DFT results

According to DFT (r2SCAN), Y3ScPd12 [P4/mmm] has a cell volume per atom of 17 Å^3/atom.
According to DFT (r2SCAN), uranium oxytelluride [P4/nmm] has a shear modulus μ of 43.6 GPa, an elastic modulus of 106 GPa, a Poisson's ratio ν of 0.22, a volumetric mass density of 10.2 g/cm³, a bulk modulus B of 44.2 GPa and a universal elastic anisotropy (A_U) of 4.0. In the lab, UOTe (P4/nmm) shows a density of 10.55 g/cm³ (tetragonal).
According to DFT (r2SCAN), CGaHfTi2 [P4/mmm] has an ε_2^inter(3 eV) of 19 and an ε_2^inter(5 eV) of 9.8.
According to DFT (r2SCAN), AuPdY2 [P4/mmm] has a DOS(E_F) of 0.65 per eV per atom.
At the r2SCAN+U level, CrMn15O32 [C2/m] shows an onset of opposite-spin states below the top of the valence band of 0.57 eV and a spin splitting between the conduction band edges of 1.08 eV.
At the r2SCAN+rVV10 level, RbTcO2F4 [P-421m] shows a cell volume per atom of 19 Å^3/atom.
According to DFT (r2SCAN), Al7Ca3Ir4 [C2/m] has an incompressibility of 100 GPa.
According to DFT (r2SCAN), Ca2Cu3In [Fmmm] has a real part of the relative permittivity at 633 nm of -10 and an ε_2 at 633 nm of 6.7.
According to DFT (r2SCAN), Cs3Nb5O14 [P31m] has an energy separation between the two highest valence bands of 0.02 eV.
According to DFT (r2SCAN), AlAu2Hf2InPd2 [P-4m2] has an ε_2^inter(0.5 eV) of 33, an ε_2^inter(0.75 eV) of 25, an ε_2^inter(1 eV) of 32, an ε_2^inter(1.25 eV) of 26, an ε_2^inter(1.5 eV) of 21 and an ε_2^inter(2 eV) of 12.
At the DFT (r2SCAN) level, Sr3FeN3 [Cmcm] shows an a-axis hole effective mass of 0.75 m_e, a hole effective mass along b of 2.4 m_e and a c-axis hole effective mass of 39 m_e.
According to DFT (r2SCAN), HfMnSi2Zr [C2/m] has a shear modulus μ of 96.3 GPa, an elastic modulus of 234 GPa, a Poisson's ratio ν of 0.22, a volumetric mass density of 7.68 g/cm³, a bulk modulus B of 137 GPa and a universal elastic anisotropy (A_U) of 0.28.
According to DFT (r2SCAN), AsCaCo2Ge [I4mm] (remark: metallic, and in good metals electrons carry most of the heat) has a ratio of bulk to shear moduli (K/G) of 1.46, a longitudinal sound velocity of 5.26 km s⁻¹, a transverse sound velocity of 3.15 km s⁻¹, an average sound velocity of 3.48 km s⁻¹, a T_Debye of 410 K and an amorphous limit of the lattice thermal conductivity of 1.0 W/(m K).
According to DFT (r2SCAN), AgScSe2 [P-3m1] has a mean Bader charge on silver atoms of 0.42 e, a mean Bader charge on scandium atoms of 1.78 e and a mean Bader charge on selenium atoms of -1.10 e.
According to DFT (r2SCAN), ThAg2 [P6/mmm] has an abs. cross section per particle volume (small sphere in water, 400–700 nm) of 23 μm²/μm³ and an abs. cross section per particle volume (small sphere in water, 700–1350 nm) of 3.3 μm²/μm³.
According to r2SCAN+rVV10, CaO7Ta2Tl2 [C2/m] has an E_above_hull of 20 meV/atom, an atomisation energy per atom of 6.29 eV per atom, a volumetric mass density of 8.72 g/cm³ and an energy of formation including the spin-orbit interaction of -2.632 eV per atom.